Simulation summary

When a sheet of Cd2PCl (+0.8% uniaxial strain in its plane, at right angles to a shortest lattice vector) is calculated with MS2 (remark: doubtful), the ionization potential is 4.55 eV. We ran HSE06@PBE on a sheet of HgGeBr6 and found that its ionization potential is 7.62 eV.